First-principles data

| compound | symmetry | system | theory | remark | result |
|---|---|---|---|---|---|
| Ti(C6H6)2* splitting into Ti(C6H6)* and C6H6* on the (111) facet of C54-TiSi2, Si-terminated, with 3.9 N(CH3)2 per nm² preadsorbed | - | 1.82 nm² cell | harmonic transition-state theory on r²SCAN+rVV10//rev-vdW-DF2 | the same calculation in rev-vdW-DF2 missed its lab check on clean surfaces' barriers; the barrier may be too high, as the path starts above the reactants' lowest state; the layer rearranges into a higher form than its reference, and a lower one may exist; the search may have missed a lower arrangement of the layer; DFT didn't follow the whole path; may be too fast, as any rise to the separated fragments isn't counted | log10 of the forward rate constant in s⁻¹ at 200 °C -10.9; log10 of the forward rate constant in s⁻¹ at 300 °C -7.0; log10 of the forward rate constant in s⁻¹ at 400 °C -4.4; base-10 logarithm of the reaction probability per incident gas molecule at 300 °C, if not blocked by the layer -18.9 |
| β-gallium(III) oxide | C2/m, No. 12 | zinc replacing gallium paired with indium replacing gallium, charge 0, spin 1/2, on the Ga site with 4 O at a mean 1.84 Å and the Ga site with 6 O at a mean 2.00 Å, about Cs symmetry, nucleus: Ga with 6 O at 1.88 to 2.10 Å, 4.35 Å from the atom with the most spin, mean of 2 alike | PBEsol on HSE06 geometries | the isotropic part lacks core polarization | gallium-69 contact hyperfine constant -7.24 MHz; dipolar hyperfine coupling T(⁶⁹Ga) (A∥ = A_iso + 2T) 0.95 MHz |
| interfacial Si in the Mo(110)/Si3N4(0001) coincidence interface (beta polymorph of Si3N4) | - | one solute atom per 1.05 nm², matched at 15:2 surface cells, rotated by 19.5°, Si3N4 strained by 3.6% and 1.5% | PBEsol | the same calculation in r2SCAN missed its lab check; an idealized interface, with no sites tried inside the Si3N4; the fracture surfaces are metastable; the parted face has a broken bond, near which the guest sits; includes a transfer of charge that parted faces wouldn't have | Rice-Wang ΔW_sep per solute, solute retained on the cleaved Si3N4 surface (< 0 embrittling) -0.75 eV |
| amorphous In-Ga-Zn oxide (In:Ga:Zn = 1:2:1) | - | O atom (neighbours Ga at 1.85 Å (which has 4 O), Ga at 1.86 Å (4 O), Zn at 2.00 Å (4 O); 3.36 Å from the defect) at an O vacancy (charge +2; the missing O was bonded to 2 Ga and 1 Zn; nearest metals Zn at 2.1 Å, Ga at 2.3 Å, Ga at 2.9 Å, Ga at 3.0 Å and Zn at 3.7 Å) | r²SCAN ΔSCF | not checked against measurements; a learned potential made the glass; without the cell's charged background, about 0.2 eV higher per unit of positive charge | O 1s chemical shift in binding energy, referenced to the average of all O sites in the defect-free film 0.14 eV |
| h-boron nitride | P6_3/mmc, No. 194 | silicon replacing boron paired with carbon replacing boron, at the measured lattice, charge +1, spin 1/2, about C1 symmetry | HSE06 | - | combined contribution of all boron atoms to the net spin magnetisation 0.08 electrons; combined contribution of all carbon atoms to the net spin magnetisation 0.03 electrons; combined contribution of all nitrogen atoms to the net spin magnetisation 0.32 electrons; combined contribution of all silicon atoms to the net spin magnetisation 0.57 electrons |
| F-terminated m-HfO2(-111) (18.3 F nm⁻²) | - | F atom (in a molecule with no bond to the surface; bonded to Cl; F-Cl 1.63 Å) of intact adsorbed ClF3, coverage 0.76 per nm² | r²SCAN ΔSCF on r²SCAN+rVV10 geometries | not checked against measurements; the surface is metastable, as it has a lower form; partly dissociated, with a bond stretched by over 18%; a bond of the surface opens; less sure, as electrons probably drifted into a level that the hole pulls down | F 1s core-electron binding energy shift (ΔCEBE) from F attached to Cl by a bond of 1.71 Å in gaseous ClF3 1.52 eV; final-state (screening) part of the F 1s shift (relative to F bonded to Cl in gaseous ClF3, 1.71 Å from its heavy neighbour) -1.60 eV |
| Al(N(CH3)2)Cl adsorbed on Al/Ru-terminated RuAl(110) | - | - | r²SCAN+rVV10//rev-vdW-DF2 | the same calculation in rev-vdW-DF2 missed its lab check; the slab's lower magnetic state isn't used | E_form (ref. Al(s), CH4(g), NH3(g), HCl(g), H2(g)) -1.65 eV |
| monolayer CuBiP2S6 in the CuInP2S6 structure | - | relaxed from a polar start, dipole pointing up | HSE06 on r²SCAN+rVV10 geometries | not checked against measurements | out-of-plane 2D polarisation (positive upwards) 2.51 pC/m; electrostatic potential difference (top vacuum minus bottom vacuum) 0.284 V |
| hydrogenated amorphous silicon carbide (SiC:H) with 42% H (modelled as Si40C44H60) | - | reaction Si-CH3 + CH3OH → Si-OCH3 + CH4 of one molecule with one Si-CH3 bond, at one 1.85 Å bond picked for a low transition state, with the attacked Si bonded to 4 C, and the leaving C to 3 H and 1 Si at angles of 105°, 111° and 116° to the bond | r²SCAN+rVV10 | not checked against measurements; the glass is a bond-switching model | energy of the pre-reaction complex relative to the gas-phase molecule and the bare glass 0.09 eV |
| α-cristobalite SiO2(101) with 4.9 single silanols per nm² | - | band of the symmetric Si-Cl stretch of Cl bonded to Si (one mode per cell) at the reacting site after the step O-SiMe3* + SiCl4 → O-SiCl3* + SiMe3Cl (earlier: SiMe3(NMe2) binds at O-H and loses NMe2 as HNMe2), 1.6 nm² cell | HSE06-D3(BJ) | the product may have lower forms | mean length of the bonds involved in the stretch 2.022 Å |
| tetragonal (P42/nmc) ZrO2 co-doped with 6.25 at.% Mg and 12.5 at.% Ta (cation basis) | - | stress-free, one quasi-random Zr26Ta4Mg2O64 cell | r²SCAN+rVV10 | this method missed its lab check | mean static dielectric constant at fixed strain 46.2; smallest principal component of the clamped static dielectric tensor 19.2; median principal value of the static relative permittivity tensor, constant strain 57.7; largest principal low-frequency dielectric constant, clamped (fixed strain) 61.8 |
| amorphous 10:1:1 indium-gallium-zinc oxide | - | O atom (of those within 4 Å) whose 1s level changes most at an O vacancy (charge 0) | r2SCAN | such values missed their lab check; a learned potential made the glass; some sites may ionize in a larger cell; some sites aren't minima in HSE06; some sites include a lasting rearrangement of the glass | mean magnitude of the ¹⁷O quadrupolar coupling constant C_Q over 26 sites 3.59 MHz; smallest absolute ¹⁷O NQCC (C_Q) of 26 oxygen sites 1.10 MHz; upper end of the range of ¹⁷O C_Q magnitudes across 26 sites 6.02 MHz; 1σ spread in the magnitude of C_Q(¹⁷O) across 26 sites 1.49 MHz; absolute value of C_Q(¹⁷O), averaged over the 4 sites with 2 In + 1 Ga coordination 4.76 MHz; ⟨abs(C_Q)⟩ of ¹⁷O over 6 sites bonded to 3 In 5.14 MHz |
| excess Pd atom in non-crystalline Ti38B25N37 | - | relaxed from the largest voids, mean over sites | PBEsol on r²SCAN geometries | the same calculation in r2SCAN missed its lab check; a learned potential made the glass; other atoms move most in some hops; single hops understate the barrier to diffusion | lowest single-hop migration barrier 1.11 eV; saddle-point solution energy of the lowest-barrier hop vs. bulk Pd 1.58 eV |
| Si0.5Ge0.5(100), with OH on each dimer's Si and H on its Ge, on alternate sides of the row | - | band of the symmetric C-H stretch of CH3 bonded to Si (3 modes per cell) at the reacting site after the step O-H* + SiMe3(NMe2) → O-SiMe3* + HNMe2, 1.2 nm² cell | rev-vdW-DF2 | one random arrangement of the alloy; the product may have lower forms | ω_harm (intensity-weighted mean) 2922 1/cm |
| vapor-phase conversion of CoCl2 and SiH2I2 into CoClI and SiH2ClI by exchange of ligands | - | - | PW6B95-D3(BJ)//ωB97X-D3(BJ) | not checked against measurements | ΔH of reaction at 298 K -29.2 kJ/mol |
| amorphous In-Zn mixed oxide with a molar In-to-Zn ratio of 5:1 | - | In atom (bonded to 5 O; to 6 O without the defect; 2.98 Å from the defect) at interstitial H (charge -1; as a hydroxyl; nearest metals In at 2.6 Å, In at 3.0 Å, In at 3.0 Å, In at 3.3 Å and In at 3.3 Å) | r2SCAN | not checked against measurements; a learned potential made the glass; the structure isn't a minimum in HSE06; it may ionize in a larger cell; metals trap two of the electrons, and in HSE06 such forms are almost never as stable as charge +1; includes a lasting rearrangement of the glass; without the cell's charged background, about 0.2 eV higher per unit of positive charge; with the core hole its sign may differ | In 1s binding energy shift without final-state effects, relative to the In average in the defect-free film 0.47 eV; change in the atom's initial-state In 1s binding energy on introducing the defect 0.58 eV |